Calculated properties

With r²SCAN+SOC, we obtain for rhombohedral ferric oxide (Fe2O3) (space group R-3c, #167) (remark: doubtful) a magnitude of the largest atomic orbital magnetic moment of 0.028 μ_B.